KInF2Cl2 (P4/mmm)
functional: TM
hole effective mass (harmonic mean over directions): 0.856 m₀
median optical transition energy: 9.911 eV